Simulation summary

| crystal | system | theory | remark | a_iso(¹¹⁵In) [MHz] | ¹¹⁵In hyperfine coupling tensor principal component (smallest in magnitude) [MHz] | principal ¹¹⁵In hyperfine coupling constant of intermediate magnitude [MHz] | A_max(¹¹⁵In) (hyperfine principal value of largest magnitude) [MHz] |
|---|---|---|---|---|---|---|---|
| InGaZnO₄ (amorphous, low density, 5.24 g/cm³) | In atom (neighbours O at 2.12, 2.13, 2.14, 2.17 and 2.20 Å; nearest metal Zn at 3.12 Å; 5.33 Å from the defect) at an O vacancy (charge +1; the missing O was bonded to 1 Ga and 2 Zn; nearest metals Ga at 1.9 Å, Zn at 2.3 Å, Zn at 2.3 Å, Zn at 3.1 Å and In at 3.7 Å) | r2SCAN | not checked against measurements; a learned potential made the glass; this method's Ga and In couplings were 30 to 70% too small in two measured radicals; the isotropic part lacks core polarization; this form is never the stable one in HSE06 | 157 | 155 | 155 | 161 |